A (02-21) slab of Ba2Mg3ZnP4 (barium magnesium zinc phosphide) (space group P-3m1, No. 164) was studied in DFT-r2SCAN, where its γ_surf equals 0.48 J/m2.

Within r²SCAN+U, KBaMnFeVO5(PO4) (space group C2/m, No. 12) is found to have a ΔHf of -2.49 eV per atom.

Within r²SCAN+U, TaMo2O6 (space group P-421m) is found to have a ΔHf of -2.50 eV per atom.

TaCo2As3 (space group P-6m2) was studied in r²SCAN+rVV10, where its maximum on-site magnetic moment equals 0.93 Bohr magnetons, its magnetisation μ0M equals 0.00 T, its spin polarization ratio at the Fermi energy (absolute value) equals 0.00 % and its FM stabilisation energy against the most favourable competing order equals -15 meV per magnetic atom.